CaCl2H2Yb [#99] by DFT (r2SCAN) -> rms displacement along one axis at 298 K (Ca) 0.098 Å, rms displacement along one axis at 298 K (Yb) 0.095 Å, rms displacement along one axis at 298 K (H) 0.149 Å, rms displacement along one axis at 298 K (Cl) 0.104 Å
Bi2CaCs2Eu [#115] by r2SCAN+rVV10 -> rms displacement along one axis at 298 K (Cs) 0.190 Å, rms displacement along one axis at 298 K (Ca) 0.137 Å, rms displacement along one axis at 298 K (Eu) 0.135 Å, rms displacement along one axis at 298 K (Bi) 0.137 Å
MgNi2IrO6 [R3] by r2SCAN+U -> rms displacement along one axis at 298 K (Mg) 0.072 Å, rms displacement along one axis at 298 K (Ni) 0.064 Å, rms displacement along one axis at 298 K (Ir) 0.051 Å, rms displacement along one axis at 298 K (O) 0.071 Å
RhP3 [Im-3] by DFT (r2SCAN) -> rms displacement along one axis at 298 K (Rh) 0.050 Å, rms displacement along one axis at 298 K (P) 0.060 Å
strontium trisulfide (SrS3) [#113] by DFT (r2SCAN) -> rms displacement along one axis at 298 K (Sr) 0.121 Å, rms displacement along one axis at 298 K (S) 0.110 Å
Ag2Cr3S8Sb [#166] by DFT (r2SCAN) -> rms displacement along one axis at 298 K (Ag) 0.116 Å, rms displacement along one axis at 298 K (Cr) 0.080 Å, rms displacement along one axis at 298 K (Sb) 0.083 Å, rms displacement along one axis at 298 K (S) 0.086 Å
Ra2PbO4 [I4/mmm] by DFT (r2SCAN) -> rms displacement along one axis at 298 K (Ra) 0.091 Å, rms displacement along one axis at 298 K (Pb) 0.065 Å, rms displacement along one axis at 298 K (O) 0.118 Å
monoclinic cobalt monogermanide by DFT (r2SCAN) -> rms displacement along one axis at 298 K (Co) 0.069 Å, rms displacement along one axis at 298 K (Ge) 0.075 Å